1. amorphous InGaZnO4, Ga atom (bonded to 5 O at 1.86 to 2.27 Å), defect-free, quenched sample 7: HSE06 on r²SCAN geometries (remark: such values missed their lab check; a learned potential made the glass) C_Q (e²qQ/h) of ⁷¹Ga 19.4 MHz